FePtPdNi (Pmmm)
functional: MACE-MPA-0 (machine-learned potential)
formation energy: -0.14 eV per atom

MgZnI<sub>4</sub> (P2/m)
functional: rev-vdW-DF2
formation energy: -1.08 eV per atom

ZrTiSi<sub>4</sub> (Pmmn)
functional: PET-MAD-S 1.6 (machine-learned potential)
formation energy: -0.59 eV per atom

CdSnPAs (R3m)
functional: DFT-PBEsol
formation energy: 0.01 eV per atom